Computed values

PBEsol on HSE06 geometries gives a vacancy on the O sublattice adjacent to Y incorporated on the La sublattice (V_{O}–Y_{La}) in hexagonal lanthanum oxide (charge +1, spin 1/2, on the O site with 6 La at a mean 2.73 Å, about Cs symmetry, nucleus: La with 6 O at 2.30 to 2.70 Å, 4.11 Å from the atom with the most spin) (remark: the isotropic part lacks core polarization) a ¹³⁹La isotropic hyperfine coupling constant of 138 MHz and an anisotropic ¹³⁹La hyperfine coupling constant b (A∥ = a + 2b) of 20.2 MHz.